amorphous Si36O75H6 cell representing SiO2 with one OH per six silicon atoms, reaction Si-O + H2S → Si-SH + H-O of one molecule with one Si-O bond, lowest of all such bonds tested; r²SCAN on r²SCAN+rVV10 geometries (remark: the same calculation in r2SCAN+rVV10 missed its lab check on reaction energies; the glass is a bond-switching model); ΔE_rxn (vs. free molecule + empty glass, negative = favourable): 0.47 eV
the reaction Al(CH3CH(CH2)CH3)Cl* → AlCl* + CH3CH(CH2)CH3* on Al-terminated NiAl(100); optB88-vdW//rev-vdW-DF2 (remark: this method puts whole depositions too far uphill); energy of reaction with all species adsorbed separately: -0.52 eV
splitting of chemisorbed CH3CHCH into adsorbed CH3CCH and a hydrogen adatom on Al-terminated Ni2Al3(10-11); r²SCAN+rVV10//rev-vdW-DF2 (remark: not checked against measurements); energy of reaction with all species adsorbed separately: -0.33 eV
reaction Ti(cyclo[CCHCHCHCH])Cl3* → TiCl3* + cyclo[CCHCHCHCH]* on Si-terminated C49-TiSi2(021) (axes a < c < b); RPBE//rev-vdW-DF2 (remark: this method puts whole depositions too far uphill; the surface itself rearranges); energy of reaction with all species adsorbed separately: 0.94 eV
the reaction Al(Me-amd)(CH3)2* → Al(CH3)2* + Me-amd* on Al/Cu-terminated η2-CuAl(001) (axes b < c < a), Me-amd: N,N'-dimethylacetamidinate; RPBE//rev-vdW-DF2 (remark: this method puts whole depositions too far uphill); energy of reaction with all species adsorbed separately: -0.46 eV
clean InAs(110), etch step (*As)(*AsH)(*F)InF2 → the surface without it + InF3(g) (InF3 leaving; once the site has reacted with 3 HF), cell area 1.57 nm²; rev-vdW-DF2//r²SCAN+rVV10 (remark: not checked against measurements; it's only for a move to another site); reaction energy to the adsorbed products, before desorption: 0.07 eV
bare W(110), reaction W(CO)5* → W(CO)4* + CO* (further dissociation; following W(CO)6 → W(CO)5* + CO*; the grafted W is bonded to four W of the surface), 1.13 nm² cell; RPBE//r²SCAN+rVV10 (remark: not checked against measurements); ΔE_rxn: 0.10 eV; E_rxn to the product, at the best site located: -0.16 eV
the reaction NH3* → NH2* + H* on Ir(111) precovered with 7.8 Cl per nm², 1.03 nm² cell; r²SCAN+rVV10//rev-vdW-DF2 (remark: not checked against measurements; the layer rearranges into a higher form than its reference, and a lower one may exist; the search may have missed a lower arrangement of the layer); energy of reaction with all species adsorbed separately: 1.54 eV
the reaction SiH4* → SiH3* + H* on Ni/Si-terminated NiSi(111) precovered with 1.9 dmap per nm², 1.54 nm² cell, dmap: 1-dimethylamino-2-propoxide; r²SCAN+rVV10//rev-vdW-DF2 (remark: not checked against measurements; an adsorbed state may be short-lived; the layer rearranges into a lower form than its reference; the layer has a lower arrangement that the search missed); energy of reaction with all species adsorbed separately: -1.32 eV
the reaction AlH(CH3)2* → AlH(CH3)* + CH3* on Al-terminated RuAl(100) precovered with 2.5 acac per nm², 1.61 nm² cell, acac: acetylacetonate; optB88-vdW//rev-vdW-DF2 (remark: this method puts whole depositions too far uphill); energy of reaction with all species adsorbed separately: -0.89 eV
reaction MoCl4* + H* → MoCl3* + HCl* on Mo/Si-terminated tetragonal MoSi2(110); optB88-vdW//rev-vdW-DF2 (remark: this method puts whole depositions too far uphill); energy of reaction with all species adsorbed separately: 1.57 eV
reaction Al(N(CH3)2)F2* → AlF2* + N(CH3)2* on Al-terminated D023-ZrAl3(110); r²SCAN+rVV10//rev-vdW-DF2 (remark: this method puts whole depositions too far uphill); energy of reaction with all species adsorbed separately: 0.14 eV
the reaction TiCl3* → TiCl2* + Cl* on Si/Ti-terminated Ti5Si3(0001); rev-vdW-DF2 (remark: this method puts whole depositions too far uphill; the program warned about an electronic state); energy of reaction with all species adsorbed separately: -0.57 eV
BH3* → BH2* + H* on Rh(111) precovered with 1.3 hfac nm⁻², 1.57 nm² cell, hfac: hexafluoroacetylacetonate; r²SCAN+rVV10//rev-vdW-DF2 (remark: not checked against measurements; the slab's lower magnetic state isn't used); energy of reaction with all species adsorbed separately: -0.05 eV
x = 1.75 composition of a-SiOₓ modeled by Si40O70, reaction Si-Si + HCl → Si-Cl + H-Si of one molecule with one Si-Si bond, lowest of all such bonds tested; rev-vdW-DF2 on r²SCAN+rVV10 geometries (remark: the same calculation in r2SCAN+rVV10 missed its lab check on reaction energies; the glass is a bond-switching model); ΔE_rxn (vs. free molecule + empty glass, negative = favourable): -0.72 eV
the reaction Al(C2H5)Cl* → Al(C2H5)* + Cl* on Al/Cu-terminated θ-CuAl2(101); rev-vdW-DF2 (remark: this method puts whole depositions too far uphill); energy of reaction with all species adsorbed separately: 0.00 eV
otherwise clean AlAs(110), reaction CH3* + H* → CH4(g) (recombinative desorption) at two bonded surface atoms (Al-CH3 and As-H), 1.36 nm² cell; rev-vdW-DF2//r²SCAN+rVV10 (remark: not checked against measurements); E(separated products) − E(initial state): -0.02 eV; reaction energy to the adsorbed products, before desorption: -0.18 eV; ΔE_des (gaseous product): 0.16 eV
Ta3N5 (amorphous), reaction Ta-N + HCl → Ta-Cl + H-N of one molecule with one Ta-N bond, one scissile bond of 1.97 Å selected for a low-lying transition state, with 5 N around the target Ta and 3 Ta around the leaving N, whose other bonds are at 100° and 135° to it; rev-vdW-DF2 on r²SCAN+rVV10 geometries (remark: the same calculation in r2SCAN+rVV10 missed its lab check on reaction energies; a learned potential made the glass; other bonds change too; the search is unsure in glasses with a metal; the molecule falls apart with no barrier; the attacked bond doesn't fully break); ΔE_rxn (vs. free molecule + empty glass, negative = favourable): 0.08 eV
reaction Co(tmeda)Cl2* + Si* → Co(tmeda)Cl* + SiCl* on Co/Si-terminated CoSi2(110), tmeda: tetramethylethylenediamine; RPBE//rev-vdW-DF2 (remark: this method puts whole depositions too far uphill); energy of reaction with all species adsorbed separately: -1.45 eV
organosilica glass (SiCOH) with Si:CH3 = 3:1 (model composition Si30C10O55H30), reaction Si-CH3 + CH3OH → Si-OCH3 + CH4 of one molecule with one Si-CH3 bond, for one 1.84 Å Si–C bond selected for low transition-state energy, attacked Si coordinated by 3 O and 1 C, leaving C by 3 H and 1 Si, at 110°, 111° and 112° to the breaking bond; r²SCAN+rVV10 (remark: this method missed its lab check on reaction energies; the glass is a bond-switching model); ΔE_rxn (vs. free molecule + empty glass, by-product removed to the gas phase, negative = favourable): -1.37 eV
H2* → 2 H* on Al/Ir-terminated IrAl(110) with 2.9 N(CH3)2 per nm² preadsorbed, A = 1.02 nm²; optB88-vdW//rev-vdW-DF2 (remark: not checked against measurements); energy of reaction with all species adsorbed separately: -1.24 eV
Si(100)(2×1)-Cl, one Cl atop each dimer atom, etch step (*Si)SiCl3 + *Si-Cl → *Si-*Si + SiCl4(g), where the two that stay were already bonded before the step (SiCl4 leaving, with a neighbour's Cl; once the site has reacted with 2 Cl2; Ge in place of one of the site's Si neighbours), cell area 1.18 nm²; HSE06-D3(BJ)//r²SCAN+rVV10 (remark: not checked against measurements; includes the strain of a crowded layer; other bonds change too); reaction energy to the adsorbed products, before desorption: -0.97 eV
otherwise clean Ge(001)-2×1, reaction SiH2CH3* → SiH2* + CH3* (decomposition of an adsorbed fragment; the group's CH3 moves to a surface Ge atom that is two bonds from its site, and its Si atom bonds to a surface Ge atom that is two bonds from its site) at the two atoms of one dimer (Ge-SiH2CH3 and Ge-H), 2.56 nm² cell; r²SCAN+rVV10 (remark: not checked against measurements; a state with two lone dangling bonds may have a lower, spin-polarized form; the reference surface relaxed to a lower form); ΔE_rxn: 0.28 eV
InGaZnO4 (amorphous), reaction In-O + HF → In-F + H-O of one molecule with one In-O bond, at one 2.1 Å bond picked for a low product, with the attacked In bonded to 5 O, and the leaving O to 2 In and 2 Zn at angles of 101°, 119° and 128° to the bond; r²SCAN+rVV10 (remark: this method missed its lab check on reaction energies; a learned potential made the glass; the search is unsure in glasses with a metal; the molecule falls apart with no barrier; the attacked bond doesn't fully break); ΔE_rxn (vs. free molecule + empty glass, negative = favourable): -1.34 eV
the reaction (Cp)* → CHCHCHCHCH* on Cu(111); r²SCAN+rVV10//rev-vdW-DF2 (remark: not checked against measurements); energy of reaction with all species adsorbed separately: 1.31 eV
elementary step *Al(acac) → *Al + *acac over Pt(111), acac: acetylacetonate; RPBE//rev-vdW-DF2 (remark: this method puts whole depositions too far uphill); energy of reaction with all species adsorbed separately: 3.01 eV
hydroxylated monoclinic HfO2(001) surface bearing 7.6 bridging OH per nm², reaction O-H* + O-TiCl3* → (O)2TiCl2* + HCl (later ligand exchange; following O-H* + TiCl4 → O-TiCl3* + HCl; the grafted Ti is bonded to two O and one OH of the surface), simulation cell of area 1.06 nm²; RPBE//r²SCAN+rVV10 (remark: not checked against measurements); E(separated products) − E(initial state): 1.34 eV; reaction energy to the separated products, at the best site found: 0.25 eV
the reaction HCHO* → CH2* + O* on Ru(0001) precovered with 5.9 C2H5 per nm², 1.02 nm² cell; r²SCAN+rVV10//rev-vdW-DF2 (remark: not checked against measurements; the layer rearranges into a higher form than its reference, and a lower one may exist); energy of reaction with all species adsorbed separately: -1.27 eV
the reaction CCCCC* → CCCC* + C* on Al/Co-terminated CoAl(110); rev-vdW-DF2 (remark: not checked against measurements); energy of reaction with all species adsorbed separately: -0.36 eV
clean rutile TiO2(110), reaction Si2Cl6 → SiCl3* + SiCl3* (dissociative adsorption; SiCl3 = trichlorosilyl), surface supercell of 1.15 nm²; HSE06-D3(BJ)//r²SCAN+rVV10 (remark: not checked against measurements; sensitive to the slab's thickness); energy change on going from the separated reactants to the product: -2.22 eV
the reaction Mo(NH2)(CO)5* → Mo(NH2)(CO)4* + CO* on Mo/N-terminated β-Mo2N(001); r²SCAN+rVV10//rev-vdW-DF2 (remark: this method puts whole depositions too far uphill; a ligand is bound by another atom than usual); energy of reaction with all species adsorbed separately: -1.90 eV
hydroxylated hexagonal La2O3(0001), with 10.0 OH per nm², reaction O-H* + HfCp(NMe2)3 → O-Hf(C5H5)(NMe2)2* + HNMe2 (first ligand exchange), simulation cell of area 1.20 nm²; rev-vdW-DF2//r²SCAN+rVV10 (remark: not checked against measurements); energy of reaction ΔE_r (reactants and products both separated): -1.46 eV; reaction energy at the best site found, after byproduct desorption and relative to the separated reactants: -1.70 eV; ΔE (separated reactants → adsorbed products, before desorption): -1.66 eV; ΔE_des (gaseous product): 0.20 eV